Calculated properties

Compound	Space group	Case	Functional	Remark	Result
Ge5Si7	Pmm2	Sn substituting for Ge (site 4 of 5), x_Sn = 20%	hybrid DFT (HSE06)	doubtful	calculated widest DOS gap near the Fermi level EF 0.699 eV; calculated electronic gap between occupied and empty levels 0.699 eV
β-As2Te3	-	Pb substituting for As, 1 in every 14 substituted	rVV10	-	substitution energy -0.33 eV
InAl2N3	Imm2	neutral vacancy on the N sublattice (next to 2 Al), supercell of 54 atoms	hybrid DFT (HSE06)	-	calculated widest DOS gap near the Fermi level EF 1.814 eV; calculated electronic gap between occupied and empty levels 0.566 eV; net μ_spin per cell 1 μ_B; largest local magnetic moment (spin contribution) 0.043 μ_B
LaBi3	I4/mmm	(100) surface, 11.8 Å film	TM	-	work function 3.76 eV
Mg3Au2Ag2	R-3m	-	DFT (PBEsol)	-	calculated bandgap energy 0.00 eV
MgV2Ir3	P4/mmm	-	SevenNet-0 (machine-learned potential)	-	bulk modulus B0 239 GPa
La2Ni3AlGe4	C222	Si substituting for Ge (site 1 of 3), 1 in every 12 substituted	DFT (r2SCAN)	-	lattice parameter along the a axis 5.880 angstrom; b lattice parameter 5.881 angstrom; unit-cell edge length c 10.17 angstrom; average of the 4 shortest interatomic distances from the doping site 2.348 angstrom; volume change per atom -0.511 %
NaCdAs	F-43m	(110) surface, 4.6 Å film	PET-OMAD-S (machine-learned potential)	-	specific surface energy 0.31 J m-2